Computed values

[TASK] ilmenite-type ZnGeO3 (R-3), Co substituting for Zn, 25% Co: total spin magnetic moment of the cell = 3 μB, largest single-site spin moment (m_max) = 2.679 μB